DFT results

According to r2SCAN shifted to the HSE06 gap, Ba4Bi3SbO12 in C2/m has a computed optical absorption onset relative to E_g of 0.27 eV, a threshold energy for direct absorption of 10 per micrometer of 2.02 eV, an α_direct at λ = 589 nm of 12 per μm and a maximum theoretical PV efficiency for a 0.5-micrometer-thick absorber (direct absorption only) of 23.9 %. According to r2SCAN shifted to the HSE06 gap, K2Cu2US4 in C2/m has a computed optical absorption onset relative to E_g of 0.41 eV, a threshold energy for direct absorption of 10 per micrometer of 2.60 eV, an α_direct at λ = 589 nm of 0.00 per μm and a maximum theoretical PV efficiency for a 0.5-micrometer-thick absorber (direct absorption only) of 11.2 %. According to r2SCAN shifted to the HSE06 gap, Mg2VN3 in C2/c has a computed optical absorption onset relative to E_g of 0.41 eV, a threshold energy for direct absorption of 10 per micrometer of 2.29 eV and a maximum theoretical PV efficiency for a 0.5-micrometer-thick absorber (direct absorption only) of 19.2 %. According to r2SCAN+U+rVV10 shifted to the HSE06 gap, CsPbMnCl6 in P1 has a computed optical absorption onset relative to E_g of 0.09 eV, a threshold energy for direct absorption of 10 per micrometer of 4.58 eV, an α_direct at λ = 589 nm of 5.3 per μm and a maximum theoretical PV efficiency for a 0.5-micrometer-thick absorber (direct absorption only) of 20.1 %. According to r2SCAN shifted to the HSE06 gap, K2Li2NpS4 in C2/m has a computed optical absorption onset relative to E_g of 0.27 eV, a threshold energy for direct absorption of 10 per micrometer of 3.12 eV, an α_direct at λ = 589 nm of 0.00 per μm and a maximum theoretical PV efficiency for a 0.5-micrometer-thick absorber (direct absorption only) of 5.7 %. At the r2SCAN+rVV10 shifted to the HSE06 gap level, Sr2Ca2Bi2O in I4/mmm shows a computed optical absorption onset relative to E_g of 0.15 eV, a threshold energy for direct absorption of 10 per micrometer of 2.29 eV, an α_direct at λ = 589 nm of 6.5 per μm and a maximum theoretical PV efficiency for a 0.5-micrometer-thick absorber (direct absorption only) of 27.9 %. According to r2SCAN+rVV10 shifted to the HSE06 gap, YAuSnSe3 in Pnma has a computed optical absorption onset relative to E_g of 1.07 eV, a threshold energy for direct absorption of 10 per micrometer of 1.82 eV, an α_direct at λ = 589 nm of 18 per μm and a maximum theoretical PV efficiency for a 0.5-micrometer-thick absorber (direct absorption only) of 6.0 %. According to r2SCAN+rVV10 shifted to the HSE06 gap, CrPS3 in Pnma has a computed optical absorption onset relative to E_g of 0.13 eV, a threshold energy for direct absorption of 10 per micrometer of 2.46 eV, an α_direct at λ = 589 nm of 3.3 per μm and a maximum theoretical PV efficiency for a 0.5-micrometer-thick absorber (direct absorption only) of 28.5 %. According to r2SCAN+rVV10 shifted to the HSE06 gap, CsTbMgTe3 in Cmcm (remark: 4f levels left out) has a computed optical absorption onset relative to E_g of 0.13 eV, a threshold energy for direct absorption of 10 per micrometer of 3.00 eV, an α_direct at λ = 589 nm of 0.00 per μm and a maximum theoretical PV efficiency for a 0.5-micrometer-thick absorber (direct absorption only) of 12.1 %. According to r2SCAN+rVV10 shifted to the HSE06 gap, C12H10O2S2 in P2_1/c has a computed optical absorption onset relative to E_g of 0.20 eV, a threshold energy for direct absorption of 10 per micrometer of 3.22 eV, an α_direct at λ = 589 nm of 0.00 per μm and a maximum theoretical PV efficiency for a 0.5-micrometer-thick absorber (direct absorption only) of 5.9 %. At the r2SCAN+rVV10 shifted to the HSE06 gap level, As4S5 in P21/m shows a computed optical absorption onset relative to E_g of 0.28 eV, a threshold energy for direct absorption of 10 per micrometer of 3.23 eV, an α_direct at λ = 589 nm of 0.00 per μm and a maximum theoretical PV efficiency for a 0.5-micrometer-thick absorber (direct absorption only) of 6.1 %. According to r2SCAN shifted to the HSE06 gap, AgIrF5 in C2/c has a computed optical absorption onset relative to E_g of 0.06 eV, a threshold energy for direct absorption of 10 per micrometer of 2.18 eV and a maximum theoretical PV efficiency for a 0.5-micrometer-thick absorber (direct absorption only) of 20.1 %.